Task: estimate the SevenNet-0 (machine-learned potential) result for TiFe₃O₆ in R3.
Answer: volume 10.7 Å³/atom